Simulation summary

DFT-LDA run on polar orthorhombic (Pca21) ZrO2 with Gd on 12.5% of the cation sites and compensating vacancies on 3.12% of the O sites, clamped to the polar phase's (001) plane at 0% biaxial strain, in its own lowest orientation, one quasi-random Zr28Gd4O62 cell (remark: not checked against measurements) finished: shortest edge of the pseudocubic cell = 5.064 Å, middle edge of the pseudocubic cell = 5.115 Å, longest edge of the pseudocubic cell = 5.228 Å
ωB97M-V/SMD//B3LYP-D4 run on reaction of the F⁻ anion with Si(GeH3)(OH)2–GeH3 (model compound for SiGe) that cleaves the Si–Ge linkage in water, plus 2 explicit H2O, etchant conc. 1 M, proceeding associatively (remark: this method missed its lab check) finished: Gibbs energy of the reactant complex relative to the separated reactants (25 °C) = 0.3 kJ/mol, Gibbs energy of the first transition state relative to the separated reactants (Si-F forms, 25 °C) = 18.7 kJ/mol, Gibbs energy of the first intermediate relative to the separated reactants (adduct, 25 °C) = 6.1 kJ/mol, Gibbs energy of the second transition state relative to the separated reactants (Si-Ge breaks, 25 °C) = 8.6 kJ/mol, Gibbs energy of the second intermediate relative to the separated reactants (with the bond broken and a new group on the center, 25 °C) = -10.9 kJ/mol, Gibbs energy of the third transition state relative to the separated reactants (H transfer, 25 °C) = 0.5 kJ/mol
HSE06 hybrid DFT run on wurtzite zinc(II) oxide in P63mc, point defect Mn(Zn), charge 0, spin 5/2, about C3v symmetry, nucleus: O with 3 Zn at 1.96 to 1.97 Å and 1 Mn at 2.03 Å, 2.03 Å from the atom with the most spin, mean of 3 alike finished: principal ¹⁷O hyperfine value (smallest in size) = -5.53 MHz, principal ¹⁷O hyperfine value (middle in size) = -5.67 MHz, principal ¹⁷O hyperfine value (largest in size) = -7.37 MHz, core-polarization part of the isotropic ¹⁷O hyperfine coupling = 1.27 MHz
r2SCAN molecular dynamics run on GaN(0001), with three F for every four top Ga atoms, recoil ejection of F from the surface, kick along the outward normal to the F atom, which has 2 F-Ga bonds to the surface and lies 0.50 Å below the highest atom, 1.05 nm² cell at 0 K, one trajectory after a recoil of 6.17 eV finished: kinetic energy of the F along the normal (at 6.99 fs) = 5.20 eV, kinetic energy of the F along the normal (at 14.96 fs) = 3.63 eV, kinetic energy of the F along the normal (at 22.93 fs) = 2.51 eV, kinetic energy of the F along the normal (at 34.74 fs) = 1.55 eV, kinetic energy of the F along the normal (at 49.34 fs) = 1.09 eV
r2SCAN (VASP) run on gallium(III) antimonide (GaSb) in F-43m, O_Sb at the (110) APB, in the q = +1 charge state (remark: the charge may not stay on the guest) finished: Bader charge of O (on the site nearest the fault plane) = -1.2 e, shortest O-Ga distance (on the site nearest the fault plane) = 1.977 Å, displacement of O off its site (on the site nearest the fault plane) = 0.77 Å, Bader charge of O (far from the fault) = -1.2 e, shortest O-Ga distance (far from the fault) = 2.018 Å, displacement of O off its site (far from the fault) = 0.60 Å
PBE0-D3(BJ)//ωB97X-D3(BJ) run on the gas-phase protolysis Rh(CH2CHCHCH2)Cp + HCl → Rh(CH2CHCHCH2)Cl + CpH (remark: the same calculation in ωB97M-V missed its lab check on transition metals' reaction enthalpies) finished: reaction enthalpy at 298 K = 93.4 kJ/mol
rev-vdW-DF2 run on crystalline Y(C17H29)(C8H8), molecular crystal, SG P21/c, 4 f.u./primitive cell finished: density = 1.309 g/cm³, lattice constant along the unique axis = 21.494 Å
G0W0@ωB97X-D3(BJ)//ωB97X-D3(BJ) run on gaseous SnMe3I, name: iodotrimethyltin (remark: not checked against measurements) finished: binding energy of occupied level 8 (counted from the highest, with levels of like energy grouped) = 22.2 eV, binding energy of occupied level 9 (counted from the highest, with levels of like energy grouped) = 22.7 eV
RPBE//r2SCAN+rVV10 run on InP(110) surface carrying 0.7 adsorbed oxygen atoms per nm², with no adsorbates beforehand, reaction O(g) → O(surface), lateral cell area of 1.47 nm² (remark: r2SCAN+rVV10 missed its lab check on metals; this coverage is unstable against its neighbours, or a lower structure was missed) finished: mean reaction energy (from zero up to this coverage) = -4.46 eV
rev-vdW-DF2 run on SiH2Cl2 adsorbed on Si-terminated MnP-type RhSi(011) (axes b < a < c) precovered with 4.4 PF3 per nm², 1.58 nm² cell finished: net Bader charge on the adsorbate = 0.03 e, work function change on adsorption = 0.14 eV, highest harmonic wavenumber of the adsorbate = 2217 cm-1
rev-vdW-DF2 run on AlH(CH3)2 adsorbed on Al-terminated γ-TiAl(110) precovered with 10.2 CH3 per nm², simulation cell of 1.37 nm² in the surface plane (remark: this method missed its lab check on clean surfaces; the surface itself rearranges; an adsorbed state may be short-lived; it may split as it lands; the layer has a lower arrangement that the search missed; may include a further rebuilding of the surface; it binds differently on the clean surface) finished: change in adsorption energy from the clean surface (positive if weaker) = 1.08 eV
optB86b-vdW run on parallel bilayer of MgBr2 on GaSe in AbbA AbC stacking, stacking sequence read from the bottom up, capital letters denote anions, lattice-matched by strain (remark: not checked against measurements; sensitive to the choice of valence shells) finished: energy relative to AbbA BcA stacking = 59.03 meV per unit cell, interlayer spacing between the facing atomic planes = 3.850 Å
HSE06 hybrid DFT run on substitutional sulfur on the carbon site in the vicinity of the polar-face 4H-SiC/SiO2 interface, 1.2 Å into the 4H-SiC from interface 1, the Si face, (0001), of 4H-SiC against SiO2, at a site bonded to 4 Si, Fermi level at the VBM of 4H-SiC, against orthorhombic S8 and graphite (remark: one site in one model; not checked against measurements) finished: formation energy (charge +2) = -1.53 eV, formation energy (charge +1) = 1.03 eV, formation energy (charge 0) = 3.58 eV
r2SCAN meta-GGA run on C replacing O, plus added H, near the interface of an amorphous HfO2 layer on amorphous InGaZnO4, within non-crystalline InGaZnO4, 0.9 Å from interface no. 1 (remark: one site in one model; shallow levels aren't counted; the passivant doesn't stay bonded at the defect; includes a wider rearrangement of the stack; its depth differs with its charge) finished: stable charge with the Fermi level at the VBM of amorphous InGaZnO4 = 7 e, stable charge with the Fermi level at the CBM of amorphous InGaZnO4 = 5 e
DFT (PBEsol) run on β-phase Si3N4 (0001) surface with areal densities of 6.0 NH2/nm² and 6.0 NH/nm², band of the antisymmetric C-H stretch of CH3 bonded to N (the higher in wavenumber of 2 such; one mode per cell) at the reacting site before the step N-Hf(NH2)(NEtMe)2* + NH3 → N-Hf(NH2)2(NEtMe)* + HNEtMe (earlier: Hf(NEtMe)4 binds at N-H and loses NEtMe as HNEtMe, then NH3 replaces the grafted group's NEtMe with NH2, releasing HNEtMe), lateral cell size 1.5 nm² finished: mean length of the stretching bonds = 1.105 Å
LAK on r2SCAN geometries run on amorphous Ga2O3, Ga atom (neighbours O at 1.88, 1.91 and 1.91 Å; nearest metal Ga at 3.00 Å; 3.88 Å from the defect) with the most spin in its sphere at an O vacancy holding one H (charge 0; as H on metal; the missing O was bonded to 3 Ga; nearest metals Ga at 1.9 Å, Ga at 2.1 Å, Ga at 2.1 Å, Ga at 3.1 Å and Ga at 3.6 Å) (remark: a learned potential made the glass; this form is never the stable one in HSE06) finished: net s spin on the atom (in its PAW sphere) = 0.217 electrons, net p spin on the atom (in its PAW sphere) = 0.095 electrons, net d spin on the atom (in its PAW sphere) = 0.001 electrons
rev-vdW-DF2//r2SCAN+rVV10 run on Sn(NMe2)4 adsorbed on hydroxylated monoclinic HfO2(001), with 7.6 bridging OH per nm², associative (non-dissociative) adsorption at 0.95 nm⁻² (remark: not checked against measurements; at best metastable, as a reacted form is lower in r2SCAN+rVV10) finished: adsorption energy (negative if bound) = -1.67 eV
RPBE on rescaled r2SCAN geometries run on rhenium (Re) in P63/mmc, free-standing (0001) slab, 0.67 nm thick,, at 300 K, for charge transport in the [11-20] direction in a slab of 3 atomic planes (remark: not checked against measurements) finished: ballistic conductance per width = 15.5 G₀/nm, ballistic conductance per cross-sectional area = 1.78 ×10¹⁵ S/m², ratio to the bulk's ballistic conductance per area = 1.61, ratio to the bulk's conductivity (at the same constant relaxation time) = 1.63
HISS run on an N vacancy with added H near the interface of SiO2 on the polar faces of GaN, 3.9 Å into the GaN from interface 1, the Ga face, (0001), of GaN against SiO2 (remark: one site in one model; the passivant doesn't stay bonded at the defect; not checked against measurements) finished: binding energy (positive if bound) relative to a free H atom (charge +2 before and after) = 3.44 eV, binding energy (positive if bound) relative to a free H atom (Fermi level at the VBM of GaN) = 2.50 eV, binding energy (positive if bound) relative to a free H atom (Fermi level at mid-gap of GaN) = 2.28 eV
LAK on r2SCAN geometries run on BAs (space group F-43m) doped with 5.7×10²⁰ cm⁻³ S occupying 1.56% of the As sublattice, neutral dopants in a periodic supercell, undoped r2SCAN lattice parameters, without SOC (remark: the same calculation in HSE06 missed its lab check) finished: calculated change in the band gap on doping (between the host-like band edges) = -0.036 eV
HSE06-D3(BJ)//r2SCAN+rVV10 run on (01-12) surface of α-AlF3 at its hexacoordinate site, reaction Al(TMEDA)* + 3 F* → Al vacancy + AlF3(TMEDA)(g) (TMEDA = tetramethylethylenediamine) at a top Al atom (originally bonded to 6 F), lateral cell area of 1.92 nm² (remark: not checked against measurements) finished: desorption energy of the etch product = 5.86 eV
r2SCAN+rVV10 run on OH-terminated α-cristobalite SiO2(101) with 4.9 single Si-OH groups per nm², band of the symmetric Al-C stretch of CH3 bonded to Al (one mode per cell) at the reacting site after the step Hf-O-H* + AlMe3 → Hf-O-AlMe2* + CH4 (earlier: HfCl4 binds at O-H and loses Cl as HCl, then H2O replaces the grafted group's Cl with OH, releasing HCl (three times)), lateral cell size 1.6 nm² (remark: the product may have lower forms) finished: mean length of the stretching bonds = 1.964 Å, Cartesian force constant between the bond's two atoms (along the bond) = 11.6 eV/Å², share of the named motion in the band = 73 %
binary-encounter-Bethe (BEB) theory on G0W0 levels//ωB97X-D3(BJ) run on gaseous Mo(EtCp)(CO), name: carbonyl(ethylcyclopentadienyl)molybdenum (remark: not checked against measurements) finished: total electron-impact ionization cross section at 8 eV = 0.863 Å², total electron-impact ionization cross section at 10 eV = 2.34 Å², total electron-impact ionization cross section at 12 eV = 4.03 Å², total electron-impact ionization cross section at 15 eV = 7.32 Å², total electron-impact ionization cross section at 20 eV = 13.4 Å², total electron-impact ionization cross section at 30 eV = 21.6 Å²
BEEF-vdW on rev-vdW-DF2 geometries run on uncoated TiN(100) substrate, ordered monolayer of the sulfonic acid C8H18O3S (R-SO3H → RSO3* + ½ H2, R = octyl) (remark: this kind of calculation missed its lab check) finished: packing density with the lowest energy per molecule (out of 3.2, 3.74 and 4.48) = 3.20 molecules/nm²
r2SCAN meta-GGA run on 4H-carborundum in P63mc, O(C)-P(Si) associate, 4H polytype, charge +2, Cs symmetry, atom: the defect's O, with 3 Si as neighbours finished: on-site force constant (stiffest axis, with all other atoms held) = 14.9 eV/Å², on-site force constant (middle axis, with all other atoms held) = 14.2 eV/Å², on-site force constant (softest axis, with all other atoms held) = 9.46 eV/Å²
BEEF-vdW on rev-vdW-DF2 geometries run on pristine (111) facet of Pt, ordered monolayer of the carboxylic acid C7H6O2 (R-COOH → RCOO* + ½ H2, R = phenyl), grafting density 4.28 molecules/nm², 2 per simulation cell (remark: not checked against measurements) finished: reaction energy per molecule (from the uncoated surface and the gas, negative if favourable) = -0.15 eV, work function of the uncoated surface = 5.92 eV
r2SCAN molecular dynamics run on Si(111), with one H on each top Si atom, after 5.2 exchanges per nm² of H for F, one impact of a neutral 50 eV Ar atom, incident along the normal, on a line that passes 1.28 Å from F 1.6 Å above the top and 1.25 Å from Si 0.1 Å below the top, slab at 0 K, depths below the host's highest atom, negative above it (remark: one trajectory, not a mean) finished: kinetic energy of the projectile (at 27.3 fs) = 34.71 eV, kinetic energy of the projectile (at 32.3 fs) = 30.95 eV, kinetic energy of the projectile (at 60.4 fs) = 11.93 eV, kinetic energy of the projectile (at 130.7 fs) = 1.56 eV, kinetic energy of the projectile (at 351.2 fs) = 0.25 eV, kinetic energy of the projectile (at 553.8 fs) = 0.17 eV
ωB97M-V/SMD//B3LYP-D4 run on the aqueous cleavage of the Sc-O bond of Sc(OH)2(H2O)-OSc(OH)2(H2O) (a cluster model of Sc2O3) by HF, 3 further explicit waters, etchant at 1 mol/L, a path on which the metal first binds the new group (remark: this method missed its lab check; the metal has fewer neighbors than in many solids, so may react far more easily than its film; the metal may hold too few waters; ωB97M-V's barriers on metals are below measured ones; forms with a further bridge, which can be much lower, were left out) finished: Gibbs energy barrier at 25 °C (largest rise from the reactants or any minimum reached first) = 42.9 kJ/mol, log10 of the Eyring rate per bond in s⁻¹ (25 °C, 1 mol/L of etchant) = 5.3
r2SCAN+rVV10 run on bixbyite Y2O3(111) fluorinated to 9.3 F nm⁻², etch step *YF2 + *O + HF(g) + HF(g) → *YF2-F + *O-H + HF(g) (HF splitting its H-F bond over YF2 and O, with a second HF as the proton's relay), initial-state d(Y–O) = 2.20, 2.22, 2.28, 2.33 Å, d(Y–F) = 2.29, 2.38 Å, 1.94 nm² surface cell (remark: the surface has many forms, and lower ones may exist) finished: change in the cell's outward dipole (after the step, with any gaseous product gone, from the surface before the step) = -0.35 e Å
r2SCAN on HSE06 geometries run on rutile stannic oxide in P42/mnm, Sb(Sn)-Zn(Sn) associate, spin-1 center in the +1 charge state, symmetry close to C1 finished: net spin on all the O atoms = 2.03 electrons, net spin on all the Sb atoms = 0.00 electrons, net spin on all the Sn atoms = -0.04 electrons, net spin on all the Zn atoms = 0.01 electrons
r2SCAN meta-GGA run on As DB (AsGaIn back-bonded) near Al2O3/In0.5Ga0.5As(001) with As termination, 1.3 Å into the In0.5Ga0.5As from interface 1, the upper As-terminated (001) face of In0.5Ga0.5As against Al2O3, total charge 0, reaction: As-H → bare As + H on a nearby anion (remark: one path at one site in one model; not checked against measurements) finished: forward barrier = 1.79 eV
r2SCAN meta-GGA run on hexagonal La2O3 in P-3m1, Be migration by the vacancy mechanism, path: the lowest for long-range travel within one plane, on La's site, paired with a vacancy of La, charge -4 (remark: the pair may not be bound; not checked against measurements) finished: migration barrier = 0.80 eV